compound  symmetry  system  observed  theory  result
Cu3 Na1 O4  No. 223  -  -  r²SCAN+U+rVV10  calculated density 5.84 g/cm³; density of states at the Fermi energy 0.147 per eV per atom
Al2 O3  No. 60  -  Al2 O3 (R-3c): density 3.9 g/cm³ (Dupont fibre); Al2 O3 (phase not stated): cohesive energy 6.389 eV per atom (atomization enthalpy at 298 K, thermochemical cycle)  r2SCAN  calculated density 4.07 g/cm³; E_hull (compound itself excluded from the hull) 101 meV per atom; atomisation energy per atom 6.35 eV/atom
2H-TaS₂  -  ISPIN = 1  TaS2 (2s, P63/mmc): density 6.93 g/cm³ (x-ray)  r²SCAN+rVV10  calculated density 7.00 g/cm³; density of states at the Fermi energy 0.757 per eV per atom
Ca6 Nb16 O32 Rb1 Tl1  No. 1  -  -  r2SCAN  calculated density 5.67 g/cm³; E_hull (compound itself excluded from the hull) 32 meV per atom; atomisation energy per atom 6.53 eV/atom; density of states at the Fermi energy 0.08 per eV per atom
As2 Ca3 Cd2 Se2  No. 58  -  -  r2SCAN  calculated density 4.60 g/cm³; E_hull (compound itself excluded from the hull) 172 meV per atom; atomisation energy per atom 3.41 eV/atom
Ge1 Mo1 O4  No. 65  -  -  r²SCAN+U  calculated density 6.19 g/cm³; E_hull (compound itself excluded from the hull) 29 meV per atom
Co8Se3S13  Pm  -  -  r2SCAN  calculated density 5.20 g/cm³; E_hull (compound itself excluded from the hull) 21 meV per atom; atomisation energy per atom 3.91 eV/atom; density of states at the Fermi energy 0.32 per eV per atom
Ba2 Ir1 Si3  No. 191  -  -  r2SCAN  calculated density 5.98 g/cm³; E_hull (compound itself excluded from the hull) 116 meV per atom; atomisation energy per atom 4.78 eV/atom; density of states at the Fermi energy 0.55 per eV per atom
Cd2 Ru3 Ta2  No. 139  -  -  r2SCAN  calculated density 12.61 g/cm³; E_hull (compound itself excluded from the hull) 2 meV per atom; atomisation energy per atom 5.57 eV/atom; density of states at the Fermi energy 0.20 per eV per atom
Ir2 Os3 Si4 Zn1  No. 166  -  -  r2SCAN  calculated density 14.64 g/cm³; E_hull (compound itself excluded from the hull) 85 meV per atom; atomisation energy per atom 6.21 eV/atom; density of states at the Fermi energy 0.11 per eV per atom
Ca1 Li2 Ni3 O8  No. 212  -  -  r2SCAN  calculated density 4.22 g/cm³; E_hull (compound itself excluded from the hull) 23 meV per atom; atomisation energy per atom 4.59 eV/atom
LaTcRuSi2  I-4m2  -  -  r2SCAN  calculated density 7.19 g/cm³; E_hull (compound itself excluded from the hull) 5 meV per atom; atomisation energy per atom 5.95 eV/atom; density of states at the Fermi energy 0.46 per eV per atom
Gd2 H2 Rb1 S2  No. 166  -  -  r2SCAN  calculated density 5.25 g/cm³; E_hull (compound itself excluded from the hull) 35 meV per atom; atomisation energy per atom 4.26 eV/atom; density of states at the Fermi energy 0.29 per eV per atom
BeSnF4  R3  -  -  r²SCAN+rVV10  calculated density 3.90 g/cm³; E_hull (compound itself excluded from the hull) 39 meV per atom; atomisation energy per atom 4.76 eV/atom
C3 Pt2 Ti4  No. 164  -  -  r2SCAN  calculated density 9.41 g/cm³; E_hull (compound itself excluded from the hull) 72 meV per atom; atomisation energy per atom 6.79 eV/atom; density of states at the Fermi energy 0.32 per eV per atom
C2 Ti1 V1  No. 141  -  -  r2SCAN  calculated density 5.39 g/cm³; E_hull (compound itself excluded from the hull) 38 meV per atom; atomisation energy per atom 6.89 eV/atom; density of states at the Fermi energy 0.31 per eV per atom
CrZr31O15N33  P1  -  -  r2SCAN  calculated density 5.72 g/cm³
Al1 Hf4 N8 Ta2  No. 139  -  -  r2SCAN  calculated density 11.81 g/cm³; E_hull (compound itself excluded from the hull) 106 meV per atom; atomisation energy per atom 7.16 eV/atom; density of states at the Fermi energy 0.21 per eV per atom
ScTaCo2Sb2  I-42d  -  -  r2SCAN  calculated density 9.17 g/cm³; E_hull (compound itself excluded from the hull) -62 meV per atom; atomisation energy per atom 5.02 eV/atom
Hg2(S3)(SO4)  P21/m  -  -  r²SCAN+rVV10  calculated density 5.48 g/cm³; atomisation energy per atom 3.23 eV/atom
Lu8 Nb8 O31  No. 1  -  -  r2SCAN  calculated density 7.73 g/cm³; E_hull (compound itself excluded from the hull) 39 meV per atom; atomisation energy per atom 7.07 eV/atom
As2 Cu5  No. 166  -  As2 Cu5 (koutekite, hexagonal, P63/mmc): density 8.38 g/cm³ (calculated from unit cell, X-ray)  PBEsol  calculated density 7.93 g/cm³; E_hull (compound itself excluded from the hull) 78 meV per atom; density of states at the Fermi energy 0.43 per eV per atom
Al5 As3 S2 Se1  No. 26  -  -  r²SCAN+rVV10  calculated density 3.29 g/cm³; E_hull (compound itself excluded from the hull) 23 meV per atom; atomisation energy per atom 4.18 eV/atom
rock-salt YN  Fm-3m  -  density 5.89 g/cm³ (X-ray density), cohesive energy 1197 kJ/mol (heats of formation)  r2SCAN  calculated density 5.82 g/cm³; E_hull (compound itself excluded from the hull) -334 meV per atom; atomisation energy per atom 6.41 eV/atom
Sr3EuSn12O16  P-6  -  -  r²SCANh  calculated density 6.02 g/cm³; E_hull (compound itself excluded from the hull) 102 meV per atom
Mg2 O3 Zn1  No. 12  -  -  r2SCAN  calculated density 4.77 g/cm³; E_hull (compound itself excluded from the hull) 31 meV per atom; atomisation energy per atom 4.73 eV/atom
Ge2 Pd3 Sn1  No. 62  -  -  r2SCAN  calculated density 9.36 g/cm³; E_hull (compound itself excluded from the hull) 8 meV per atom; atomisation energy per atom 4.31 eV/atom; density of states at the Fermi energy 0.25 per eV per atom
Co9 Hf1 Ta2  No. 166  -  -  r2SCAN  calculated density 12.18 g/cm³; E_hull (compound itself excluded from the hull) 75 meV per atom; atomisation energy per atom 5.48 eV/atom; density of states at the Fermi energy 0.61 per eV per atom
B2 Ba2 O6 Zn1  No. 12  -  -  r2SCAN  calculated density 5.33 g/cm³; E_hull (compound itself excluded from the hull) 17 meV per atom; atomisation energy per atom 5.91 eV/atom
Ba3Th3MoSb2  P-62m  -  -  PBEsol  calculated density 8.02 g/cm³; E_hull (compound itself excluded from the hull) 297 meV per atom; density of states at the Fermi energy 0.82 per eV per atom
kesterite-type Cu₂ZnSiTe₄  -  -  Cu2ZnSiTe4 (stannite, I-42m): density 5.77 g/cm³ (300 K, X-ray)  r2SCAN  calculated density 5.71 g/cm³; E_hull (compound itself excluded from the hull) 9 meV per atom; atomisation energy per atom 3.11 eV/atom
LaFe9Si4  I4/mcm  -  -  r2SCAN  calculated density 6.61 g/cm³; E_hull (compound itself excluded from the hull) 33 meV per atom; atomisation energy per atom 4.90 eV/atom; density of states at the Fermi energy 0.67 per eV per atom